tetragonal LaCuCoGe$_2$ [I$\bar{4}$m2] was studied in DFT (PBEsol), where its calculated band gap E$_g$ equals 0.00 eV. h-BN [P63/mmc] was studied in DFT (PBEsol), where its calculated band gap E$_g$ equals 3.43 eV. Experimentally, it has a band gap of 6.1 eV (h-BN).